First-principles data

* amorphous In-Ga-Zn oxide (In:Ga:Zn = 3:1:1), In atom (bonded to 4 O; to 5 O without the defect; 2.28 Å from the defect) at an O vacancy (charge 0; the missing O was bonded to 2 In and 2 Zn; nearest metals Zn at 1.5 Å, In at 1.9 Å, In at 2.3 Å, Zn at 2.3 Å and Zn at 3.5 Å): DFT (r2SCAN) (remark: such values missed their lab check, which had only other elements; a learned potential made the glass; it may ionize in a larger cell) quadrupole coupling C_Q of ¹¹⁵In -265 MHz, field-gradient asymmetry η 0.81
* amorphous In-Ga-Zn oxide (In:Ga:Zn = 2:3:1), In atom (bonded to 6 O; 3.89 Å from the defect) at an O vacancy with one H 2.9 Å away (charge -1; as H on metal; the missing O was bonded to 1 In and 2 Ga; the metals nearest to the vacant site are Ga at 1.4 Å, Ga at 1.6 Å, In at 2.2 Å, Ga at 2.8 Å and Ga at 3.5 Å): LAK on r2SCAN geometries (remark: such values missed their lab check, which had only other elements; a learned potential made the glass; metals trap two of the electrons, and in HSE06 such forms are almost never as stable as charge +1; the sign means little, as η is near 1) quadrupole coupling C_Q of ¹¹⁵In 170 MHz
* amorphous InZnO_x (In/Zn = 2/1), In atom (bonded to 6 O; 2.80 Å from the defect) at an O vacancy with one H 2.5 Å away (charge -1; as H on metal; the missing O was bonded to 4 In; the metals nearest to the vacant site are In at 1.6 Å, In at 1.9 Å, In at 2.4 Å, In at 2.6 Å and Zn at 3.6 Å): HSE06 on r2SCAN geometries (remark: such values missed their lab check, which had only other elements; a learned potential made the glass; it may ionize in a larger cell; metals trap two of the electrons, and in HSE06 such forms are almost never as stable as charge +1) quadrupole coupling C_Q of ¹¹⁵In -171 MHz
* amorphous In-Ga-Zn-O (In:Ga:Zn = 5:1:3), In atom (neighbours O at 2.03, 2.09, 2.12 and 2.39 Å; H at 1.80 Å; nearest metal Zn at 3.25 Å; 1.8 Å from the defect) at an O vacancy holding two H (charge 0; as two H on metals; the missing O was bonded to 2 In, 1 Ga and 1 Zn; nearest metals Zn at 2.1 Å, Ga at 2.1 Å, In at 2.2 Å, In at 2.3 Å and In at 3.4 Å): DFT (r2SCAN) (remark: such values missed their lab check, which had only other elements; a learned potential made the glass) quadrupole coupling C_Q of ¹¹⁵In -159 MHz, field-gradient asymmetry η 0.49
* amorphous InZnO_x (In/Zn = 1/1), In atom (bonded to 6 O; 3.23 Å from the defect) at interstitial H (charge -1; as H on metal; nearest metals In at 1.9 Å, In at 2.0 Å, In at 2.6 Å, In at 3.2 Å and In at 3.5 Å): DFT (r2SCAN) (remark: such values missed their lab check, which had only other elements; a learned potential made the glass; usually not the lowest form at this charge) quadrupole coupling C_Q of ¹¹⁵In 229 MHz, field-gradient asymmetry η 0.31
* amorphous In-Zn oxide (In:Zn = 1:5), In atom (bonded to 5 O; to 6 O without the defect; 2.45 Å from the defect) at an O vacancy holding two H (charge 0; as two H on metals; the missing O was bonded to 2 In and 2 Zn; nearest metals Zn at 1.9 Å, In at 2.2 Å, In at 2.5 Å, Zn at 2.7 Å and Zn at 3.6 Å): LAK on r2SCAN geometries (remark: such values missed their lab check, which had only other elements; a learned potential made the glass) quadrupole coupling C_Q of ¹¹⁵In -317 MHz
* amorphous In-Ga-Zn-O (In:Ga:Zn = 3:2:1), In atom (with a share of the trapped electrons; neighbours O at 2.15, 2.25 and 2.32 Å; nearest metal Ga at 2.67 Å; 3.34 Å from the defect) at interstitial H (charge -1; as a hydroxyl; nearest metals Ga at 2.4 Å, Ga at 2.5 Å, In at 2.6 Å, In at 2.9 Å and Ga at 3.3 Å): HSE06 on r2SCAN geometries (remark: such values missed their lab check, which had only other elements; a learned potential made the glass; metals trap two of the electrons, and in HSE06 such forms are almost never as stable as charge +1) quadrupole coupling C_Q of ¹¹⁵In -451 MHz, field-gradient asymmetry η 0.45
* low-density a-InGaZnO4 (ρ = 5.24 g/cm³), In atom (bonded to 5 O; 3.77 Å from the defect) at an O vacancy holding two H (charge 0; as two H on metals; the missing O was bonded to 1 In, 1 Ga and 1 Zn; nearest metals Ga at 1.7 Å, Zn at 2.0 Å, In at 2.6 Å, Zn at 3.0 Å and In at 3.6 Å): HSE06 on r2SCAN geometries (remark: such values missed their lab check, which had only other elements; a learned potential made the glass; includes a lasting rearrangement of the glass) quadrupole coupling C_Q of ¹¹⁵In -379 MHz
* amorphous InZnO_x (In/Zn = 5/1), In atom (bonded to 5 O; 3.31 Å from the defect) at an O vacancy holding one H (charge +1; as H on metal; the missing O was bonded to 2 In and 1 Zn; nearest metals Zn at 1.9 Å, In at 2.2 Å, In at 2.5 Å, Zn at 3.2 Å and In at 3.2 Å): LAK on r2SCAN geometries (remark: such values missed their lab check, which had only other elements; a learned potential made the glass; the sign means little, as η is near 1) quadrupole coupling C_Q of ¹¹⁵In 169 MHz
* amorphous In-Ga-Zn-O (In:Ga:Zn = 10:1:1), In atom (bonded to 5 O; 3.31 Å from the defect) at two interstitial H from a split H2 (charge 0; as one H on metal and a hydroxyl; the metals nearest to either H are In at 1.9 Å, In at 2.0 Å, In at 2.5 Å, In at 2.6 Å and In at 2.7 Å): DFT (r2SCAN) (remark: such values missed their lab check, which had only other elements; a learned potential made the glass) quadrupole coupling C_Q of ¹¹⁵In -375 MHz, field-gradient asymmetry η 0.61
* amorphous In-Ga-Zn oxide (In:Ga:Zn = 1:4:1), In atom (bonded to 5 O; 3.48 Å from the defect) at an O vacancy holding one H (charge +1; as H on metal; the missing O was bonded to 1 In and 2 Ga; nearest metals Ga at 2.1 Å, In at 2.5 Å, Ga at 2.6 Å, Ga at 3.2 Å and Ga at 3.4 Å): HSE06 on r2SCAN geometries (remark: such values missed their lab check, which had only other elements; a learned potential made the glass) quadrupole coupling C_Q of ¹¹⁵In -167 MHz
* amorphous InGaO_x (In/Ga = 2/1), In atom (bonded to 5 O; 3.90 Å from the defect) at an O vacancy (charge +2; the missing O was bonded to 4 In; nearest metals In at 2.3 Å, In at 2.4 Å, In at 2.5 Å, In at 2.8 Å and In at 3.0 Å): DFT (r2SCAN) (remark: such values missed their lab check, which had only other elements; a learned potential made the glass) quadrupole coupling C_Q of ¹¹⁵In -110 MHz, field-gradient asymmetry η 0.57
* amorphous In-Ga-Zn oxide (In:Ga:Zn = 2:1:2), In atom (bonded to 6 O; 3.70 Å from the defect) at an O vacancy with one H 2.9 Å away (charge -1; as H on metal; the missing O was bonded to 2 Ga and 1 Zn; the metals nearest to the vacant site are In at 2.1 Å, In at 2.1 Å, Zn at 2.2 Å, Zn at 3.3 Å and Ga at 3.4 Å): HSE06 on r2SCAN geometries (remark: such values missed their lab check, which had only other elements; a learned potential made the glass; it may ionize in a larger cell; metals trap two of the electrons, and in HSE06 such forms are almost never as stable as charge +1; includes a lasting rearrangement of the glass) quadrupole coupling C_Q of ¹¹⁵In -198 MHz
* amorphous InGaO_x (In/Ga = 1/1), In atom (bonded to 5 O; 3.71 Å from the defect) at interstitial H (charge -1; as a hydroxyl; nearest metals Ga at 2.4 Å, In at 2.7 Å, In at 2.8 Å, Ga at 3.0 Å and Ga at 3.1 Å): DFT (r2SCAN) (remark: such values missed their lab check, which had only other elements; a learned potential made the glass; it may ionize in a larger cell; metals trap two of the electrons, and in HSE06 such forms are almost never as stable as charge +1) quadrupole coupling C_Q of ¹¹⁵In 257 MHz, field-gradient asymmetry η 0.14
* amorphous In-Ga-Zn-O (In:Ga:Zn = 4:1:1), In atom (bonded to 5 O at 2.06 to 2.47 Å), pristine, quenched model 5: HSE06 on r2SCAN geometries (remark: such values missed their lab check, which had only other elements; a learned potential made the glass) quadrupole coupling C_Q of ¹¹⁵In 286 MHz
* amorphous InGaO_x (In/Ga = 1/2), In atom (bonded to 5 O; 2.87 Å from the defect) at interstitial H (charge +1; as a hydroxyl; nearest metals Ga at 2.5 Å, In at 2.9 Å, In at 2.9 Å, Ga at 3.0 Å and Ga at 3.2 Å): HSE06 on r2SCAN geometries (remark: such values missed their lab check, which had only other elements; a learned potential made the glass; the structure isn't a minimum in HSE06) quadrupole coupling C_Q of ¹¹⁵In -232 MHz
* amorphous In-Ga-Zn oxide (In:Ga:Zn = 2:1:3), In atom (bonded to 5 O and 1 H; to 6 O without the defect; 2.36 Å from the defect) at an O vacancy holding two H (charge +2; as one H on metal and a hydroxyl; the missing O was bonded to 3 In and 1 Zn; nearest metals In at 2.0 Å, Zn at 2.3 Å, In at 2.4 Å, In at 2.8 Å and Zn at 2.8 Å): DFT (r2SCAN) (remark: such values missed their lab check, which had only other elements; a learned potential made the glass) quadrupole coupling C_Q of ¹¹⁵In 157 MHz, field-gradient asymmetry η 0.77
* amorphous In2O3, In atom (bonded to 6 O at 2.12 to 2.37 Å), defect-free, quenched sample 6: DFT (r2SCAN) (remark: such values missed their lab check, which had only other elements; a learned potential made the glass; the sign means little, as η is near 1) quadrupole coupling C_Q of ¹¹⁵In -110 MHz, field-gradient asymmetry η 0.96
* amorphous InZnO_x (In/Zn = 1/2), In atom (bonded to 5 O at 2.07 to 2.20 Å), pristine, quenched model 4: HSE06 on r2SCAN geometries (remark: such values missed their lab check, which had only other elements; a learned potential made the glass) quadrupole coupling C_Q of ¹¹⁵In -224 MHz